compound; symmetry; functional; result
TaCoAl₅; P4/mmm, No. 123; r²SCAN; "Bader partial charge averaged over Ta sites -0.66 e; Bader partial charge averaged over Co sites -3.92 e; Bader partial charge averaged over Al sites 0.92 e"
palmierite-type Ba₃Nb₂O₈; -; r²SCAN; "me* in the ab plane 0.48 mₑ; effective mass of electrons along the crystallographic c axis 0.75 mₑ"
CeEuCo₄Si₄; P4/mmm, No. 123; r²SCAN; total magnetic moment per atom 0.57 μB/atom
Cs₂RuBr₂F₄; Fmmm, No. 69; r²SCAN+rVV10; "hull distance 30 meV per atom; E_coh 3.79 eV/atom; crystal density 4.72 g/cm^3"
La8MgAg2; C2/m; r²SCAN; "Drude plasma energy ħΩ_p 2.49 eV; r.m.s. Fermi speed 2.77 ×10⁵ m/s; electrical resistivity times electron MFP 23.7 ×10⁻¹⁶ Ω m²; minimum plasma energy ħω_p 2.21 eV; ωp,max 2.66 eV; ρ0λ along the best axis 21.2 ×10⁻¹⁶ Ω m²"
ZrFe3Si2; C2/m; r²SCAN; volume 13.7 Å^3/atom
CsMg₄AsP₂; P4/mmm, No. 123; r²SCAN+rVV10; "Cs 5p electron count per atom (filled states) 6.0; occupied Cs 5p band centre relative to the VBM -8.29 eV; As 4s electron count per atom (filled states) 1.8; occupied As 4s band centre relative to the VBM -10.52 eV; As 4p electron count per atom (filled states) 5.1; occupied As 4p band centre relative to the VBM -2.47 eV"
IrPdZnSn; I-4m2, No. 119; r²SCAN; g(EF) 0.31 per eV per atom
NiAu₂(NH₃)₂(CN)₄; C2/c, No. 15; HSE; theoretical band gap 2.20 eV
CaLaCuS₃; Pnma, No. 62; r²SCAN; occupied S 3p band centre relative to the VBM -3.03 eV
BaPm₂PdO₅; P4/mbm, No. 127; r²SCAN; volume 14.8 Å^3/atom
Y₇AsP₅; Cmcm, No. 63; r²SCAN; "first-neighbor distance r(Y–P) 2.70 Å; first-neighbor distance r(Y–As) 2.89 Å"
RbLiRuCl₆; P312, No. 149; r²SCAN+rVV10; "Bader partial charge averaged over Rb sites 0.89 e; Bader partial charge averaged over Li sites 0.91 e; Bader partial charge averaged over Ru sites 1.45 e; Bader partial charge averaged over Cl sites -0.54 e"
Sc₄Ir₇Si₆; Im-3m, No. 229; r²SCAN; "Sc-3d N(EF) per eV per Sc atom 0.44; Ir-5d N(EF) per eV per Ir atom 0.41; Si-3p N(EF) per eV per Si atom 0.14"
Sc₆GaTe₅; C2/m, No. 12; r²SCAN+rVV10; "mean atoms-in-molecules (AIM) basin volume for Sc 12.5 Å3; mean atoms-in-molecules (AIM) basin volume for Ga 32.1 Å3; mean atoms-in-molecules (AIM) basin volume for Te 37.7 Å3"
Mn2RuSi; F-43m; r²SCAN; g(EF) 0.56 per eV per atom